Calculated properties

With transition-state theory on optB88-vdW//r2SCAN+rVV10, we obtain for (cyclopentadienyl)trimethoxohafnium adsorbed on a full inhibitor layer of (dimethylamino)trimethylsilane (bound by SiMe3(NMe2) → SiC5H14N* + ½ H2; 1.9 per nm²) on clean ruthenium (0001) surface (10 Pa gas pressure, 1.57 nm² cell) (remark: not checked against measurements; with estimated vibrations) a log₁₀ of the equilibrium fractional surface coverage of the undissociated molecule at 250 °C, reactions excluded of -8.4.
Calculations on a Ga atom (bonded to 4 O; 3.43 Å from the defect) at an O vacancy holding one H (charge +1; as H on metal; the missing O was bonded to 1 In and 2 Ga; nearest metals Ga at 1.5 Å, Ga at 2.0 Å, In at 2.5 Å, In at 3.2 Å and Ga at 3.6 Å) in melt-quenched amorphous InGaZnO4 (quench rate 3 K/ps) with HSE06 on r2SCAN geometries (remark: such values missed their lab check; a learned potential made the glass; includes a lasting rearrangement of the glass) yield a quadrupole interaction constant C_Q of the ⁷¹Ga nucleus of 17.8 MHz.
With r2SCAN with HSE06 band edges, we obtain for interstitial Al in C (space group Fd-3m) (in the growth that favours it most, with chemical potentials relative to the elements of -0.47 eV for Al) (remark: a lower state may be missing; an unsure finite-size correction; not checked against measurements) a defect formation energy of the +3 charge state for EF at the valence band edge of 13.71 eV and a defect formation energy of the +2 charge state for EF at the valence band edge of 14.38 eV.
Calculations on the gas-phase reaction SbMe2(NCO) → SbMe2 + NCO with a collision-limit estimate on ωB97M(2)//PBE0-D3(BJ) (remark: not checked against measurements) yield a log10(k∞,max/s⁻¹) at 200 °C of -20.4, a log10(k∞,max/s⁻¹) at 300 °C of -13.7 and a log10(k∞,max/s⁻¹) at 400 °C of -8.9.
Calculations on the gas-phase dissociative ionization e⁻ + SiMeF → SiMe⁺ + F + 2 e⁻ with PBE0-D3(BJ)//ωB97X-D3(BJ) (remark: not checked against measurements) yield a thermodynamic threshold energy at 0 K of 13.20 eV.
Calculations on Au incorporated on the Hf sublattice (AuHf) in HfZrO4 (HZO) (space group Cmmm) with r²SCAN yield a shortest Au–O bond length, q = -3 of 2.06 Å and a displacement of Au from the lattice site in charge state -3 of 1.05 Å.
With HSE06, we obtain for wurtzite-structure AlN containing 12.5 at.% beryllium and 12.5 at.% tin relative to total cations (σ = 0, single SQS configuration, Al36Be6Sn6N48) an open-circuit longitudinal sound velocity along the c axis of 9.67 km/s.
With detailed balance with unit sticking on rev-vdW-DF2, we obtain for IrAl(110) slab, Al/Ir-terminated, with adsorbed atomic F (remark: this method missed its lab check on binding energies) a log₁₀ of the desorption rate coefficient in s⁻¹ at 200 °C of -33.5, a log₁₀ of the desorption rate coefficient in s⁻¹ at 300 °C of -25.2 and a log₁₀ of the desorption rate coefficient in s⁻¹ at 400 °C of -19.4.
With optB88-vdW//rev-vdW-DF2, we obtain for scission of SiHCl3* into SiHCl2* and Cl* on the (100) face of the δ phase of Ni2Si terminated by Ni (axes b < a < c) (remark: not checked against measurements) a reaction energy at infinite separation of the adsorbed species of -0.53 eV.
Calculations on the initial uptake of tricarbonyl(trimethylenemethane)ruthenium after the inhibitor methanethiol (100 Pa; a layer with a one-molecule gap in each cell wherever it stays) on clean TiN(100) vs. a-SiO2 with 4.1 OH/nm² (P_prec = 10 Pa) with transition-state theory on optB88-vdW//r2SCAN+rVV10 (no better than guessing on published processes) (remark: r2SCAN+rVV10 missed its lab check on sticking probabilities; first steps on ideal surfaces, not a film's selectivity; one patch of a glass that a learned potential made; the reference surface relaxed to a lower form; the slab has a lower form; this approach missed its lab check on selectivity; uptake on TiN(100) is rough) yield a log10 of the uptake rate ratio, TiN(100) versus SiO2, 150 °C of -17.6.
With r2SCAN+rVV10, we obtain for the ZrB2/o-HfO2/ZrB2 stack in short circuit ((001)-oriented Pca2_1 film, B-terminated (0001) electrodes) (single-domain slab with 8 cation planes, ZrB2 in the AlB2 structure strained to fit it, atomically abrupt interfaces, polarization measured from the cubic fluorite structure) (remark: not checked against measurements) a P⊥ (E = 0, mid-film structure, vs. cubic fluorite) of 64.7 μC/cm², an electric displacement D at the film center of 66.5 μC/cm², a mid-film ε⊥ (vs. bulk clamped to the film's in-plane lattice) of -0.7 % and a mean out-of-plane polar shift between the cation and anion sublattices in the bulk of 0.29 Å.
With HSE06 on r2SCAN+rVV10 geometries, we obtain for a t-HfO2 (100) slab in vacuum (P42/nmc, 8 cation layers) (orientation given for a 3.6 × 3.6 × 5.2 Å bulk cell, 1 × 2 nitrogen atoms replacing 1 × 3 oxygen atoms per 37 Å² cell on each face) (remark: not checked against measurements; it may have no barrier to the lower form; rough, as the bare film leaves this phase; only metastable) a reaction energy per 3 O replaced by 2 N in the bare film, consuming NH3 and releasing H2O (negative if favorable) of 4.682 eV.